compound & theory & W Hirshfeld charge (product) [e] & Si Hirshfeld charge (product) [e] \\
\hline
gas-phase insertion WH2Cp2 + SiHCl → WH(SiH2Cl)Cp2 & ωB97X-D3(BJ) & 0.15 & 0.14 \\